First-principles data

At the r2SCAN meta-GGA level, Bi at the Σ9 (221)[1-10] symmetric tilt grain boundary in fcc Al (substituting for Al 2.5 Å from the boundary plane, one solute atom per 0.96 nm²) (remark: this method missed its lab check) shows an impurity segregation energy with respect to the substitutional position in bulk Al (negative = attractive) of -0.56 eV.